Calculated properties

## indium zinc oxide (amorphous, 1 In per 2 Zn), O atom (bonded to 2 In and 2 Zn; to 2 In and 3 Zn without the defect; 2.38 Å from the defect) at interstitial H (charge -1; as a hydroxyl; nearest metals Zn at 2.5 Å, Zn at 2.6 Å, Zn at 2.7 Å, Zn at 2.8 Å and Zn at 2.9 Å)
LAK on r2SCAN geometries results
remark: such values missed their lab check; a learned potential made the glass; it may ionize in a larger cell; metals trap two of the electrons, and in HSE06 such forms are almost never as stable as charge +1; includes a lasting rearrangement of the glass
quadrupole coupling C_Q of ¹⁷O: -3.33 MHz

## an O vacancy near the interface of amorphous HfO2 on amorphous InGaZn4O7, 2.7 Å into the amorphous InGaZn4O7 from interface 1
HISS results
remark: one site in one model; one charge is only metastable; the glass itself may hold the carrier; includes a wider rearrangement of the stack; an unsure charge correction; a lower structure may be missing; the same calculation in HSE06 missed its lab check
transition level above valence band of amorphous InGaZn4O7 (+2/0): 3.87 eV

## wurtzite gallium(III) nitride in P6₃mc, Ir on the Ga site, charge +1, spin 1/2, about Cs symmetry, nucleus: Ga with 4 N at 1.93 to 1.99 Å, 3.19 Å from the atom with the most spin, mean of 2 alike
PBEsol on HSE06 geometries results
remark: the isotropic part lacks core polarization
isotropic ⁶⁹Ga hyperfine coupling a: -7.92 MHz
axial ⁶⁹Ga hyperfine coupling b (A∥ = a + 2b): 0.86 MHz

## corundum (aluminum oxide), La–vacancy defect pair (La(Al)–V(O)), charge -1, spin 1/2, about C1 symmetry, nucleus: Al with 5 O at 1.82 to 2.06 Å, 2.76 Å from the atom with the most spin
r2SCAN on HSE06 geometries results
quadrupole coupling eQVzz/h of ²⁷Al: -11.3 MHz
net spin on the atom (in its Voronoi cell): 0.300 electrons

## amorphous TeO2, reaction Te-O + NH3 → Te-NH2 + H-O of one molecule with one Te-O bond, at one 2.03 Å bond picked as typical, with the attacked Te bonded to 4 O, and the leaving O to 2 Te at an angle of 123° to the bond
PBE0-D3(BJ) on r2SCAN+rVV10 geometries results
remark: barely checked against measurements; a learned potential made the glass; probably about 0.2 eV too low, to judge by coupled cluster on molecules; the attacked bond doesn't fully break
transition-state energy (relative to the free gas and the empty glass): 1.99 eV

## Cl-terminated Si(100)-(2×1) (one Cl per dimer atom), surface Si atom (bonded to Cl and 2 Si, and to C of the adsorbate; 1.8 Å below the adsorbate-free surface's top heavy atom) beside reacted HCHO (inserted into a surface Si-Si bond), coverage 0.85 × 10¹⁴ cm⁻²
r2SCAN+rVV10 results
remark: other products may be lower
bond length Si-Cl: 2.05 Å
shortest bond length Si-Si: 2.33 Å
longest bond length Si-Si: 2.37 Å
bond length Si-C (to the adsorbate): 1.88 Å

## silicon dangling bond back-bonded to three N atoms with an H atom added, near the interface of Si₃N₄ on the polar faces of Al₀.₂₅Ga₀.₇₅N, N-face (000-1) Al₀.₂₅Ga₀.₇₅N/a-Si₃N₄ interface 2, 1.0 Å into the Si₃N₄
DFT (r2SCAN) results
remark: one site in one model; a lower structure may be missing; a form with H as a separate proton is probably lower; not checked against measurements
binding energy (positive if bound) relative to a free H atom (charge 0 before and after): 3.95 eV
binding energy (positive if bound) relative to a free H atom (Fermi level at the VBM of Al0.25Ga0.75N): 1.41 eV

## oxygen-deficient m-Hf₀.₅Zr₀.₅O₂, S.G. P21/c, 1.56% of the oxygen sublattice vacant without charge compensation, on a (001) polar-phase template at +2% epitaxial strain, in its own energetically favored orientation, one Hf₁₆Zr₁₆O₆₃ quasirandom configuration
DFT (r2SCAN) results
remark: not checked against measurements
energy relative to the polar Pca21 film: -81.1 meV per formula unit

## the aqueous reaction HOCl + Si(OH)3(GeH3) → HCl + Si(OH)3(OGeH3), undissociated molecules at 1 mol/L in pure water, no explicit solvent
r2SCAN-D4/SMD//B3LYP-D4 results
remark: checked against only a few measurements
Gibbs energy of reaction at 25 °C: -378.7 kJ/mol

## the aqueous oxidation of the Si-Si bond of SiH2(NH2)-SiH3 (a cluster model of silicon-rich nitride) by peracetic acid, 3 further explicit waters, etchant at 1 mol/L, multistep oxidation
r2SCAN-D4/SMD//B3LYP-D4 results
remark: this method missed its lab check; probably overstates the barrier, as another protonated group would leave first
Gibbs energy barrier at 25 °C (largest rise from the reactants or any minimum reached first): 17.1 kJ/mol
log10 of the Eyring rate per bond in s⁻¹ (25 °C, 1 mol/L of etchant): 9.8

## polar Pca2₁ phase of Hf₀.₅Zr₀.₅O₂ with 18.8 cat.% Ho and compensating vacancies on 4.69% of O sites, cell and ions relaxed to zero stress, single Hf₁₃Zr₁₃Ho₆O₆₁ SQS cell
hybrid DFT (HSE06) results
remark: the polar phase is strongly distorted; a more distorted form of the stress-free polar phase is lower
mean static permittivity (at fixed strain): 24.3
static permittivity along the long axis a (at fixed strain): 21.1
static permittivity along b (at fixed strain): 23.5
static permittivity along the polar axis c (at fixed strain): 28.4

## Ge(100)-2×1 saturated with one OH and one H per dimer (OH groups aligned on one side of the row), band of the Ge-O stretch of OH bonded to Ge (3 modes per cell) at the reacting site before the step O-H* + Hf(NEtMe)4 → O-Hf(NEtMe)3* + HNEtMe, simulation cell of 1.3 nm²
rev-vdW-DF2 results
mean length of the stretching bonds: 1.830 Å

## m-phase HfO₂(001) on an amorphous SiO₂ layer, Hf atom (bonded to 6 O at 2.07 to 2.37 Å; 2.0 Å from the defect's centre; 4.2 Å into the monoclinic HfO2 from the interface) at an O vacancy (charge -2; 5.9 Å into the monoclinic HfO2 from the interface) in a stack
r2SCAN ΔSCF on HSE06 geometries results
remark: atoms' shifts narrowly missed their lab check; one small model of the interface; the frozen core made Hf's shifts 21% too large in test molecules
core-level Hf 4f binding-energy shift (relative to the mean line inside the monoclinic HfO2 without the defect): -2.18 eV

## bixbyite indium(III) oxide in Ia-3, Mg–Mg defect pair (Mg(In)–Mg(In)), 0 charge state, on the indium site with 6 oxygen neighbors between 2.13 and 2.23 Å
DFT (r2SCAN) results
remark: such values missed their lab check, which had only other elements
initial-state In 3d binding-energy shift from the perfect crystal (one atom 2.7 Å from the defect's centre): -0.24 eV
initial-state In 3d binding-energy shift from the perfect crystal (one atom 3.0 Å from the defect's centre): -0.18 eV
initial-state In 3d binding-energy shift from the perfect crystal (one atom 4.3 Å from the defect's centre): -0.22 eV
initial-state In 3d binding-energy shift from the perfect crystal (one atom 4.4 Å from the defect's centre): -0.08 eV

## rock salt GaN with Sr on 4.17% of the cation sites and Zr on 4.17% of the cation sites, stress-free, one quasi-random Ga44Sr2Zr2N48 cell
r2SCAN+rVV10 results
volume per cation site: 19.67 Å³

## one Co atom on a perfect, vacancy-free 1T-TiS₂ ML sheet (freestanding)
HSE06+rVV10 on r2SCAN+rVV10 geometries results
remark: not checked against measurements
barrier to pass through the sheet from its deepest site: 2.05 eV